Task: estimate the CCSD(T)//ωB97X-D3(BJ) result for the protonolysis reaction RhCl₃(g) + PH₃(g) → Rh(PH₂)Cl₂(g) + HCl(g) (remark: the same calculation in ωB97M-V missed its lab check on activation energies; a ground state's spin is unsure; its basis overbinds saddles with such heavy atoms, so the barrier is probably too low).
Answer: activation enthalpy at 298 K (from separated reactants, triplet path) -58.9 kJ/mol

Task: estimate the ωB97M-V//ωB97X-D3(BJ) result for the gas-phase ligand exchange SiH2ClCH2CH3 + Zn(C2H5)2 → SiH2(CH2CH3)2 + Zn(C2H5)Cl (remark: not checked against measurements).
Answer: activation enthalpy at 298 K (from separated reactants, singlet path) 91.1 kJ/mol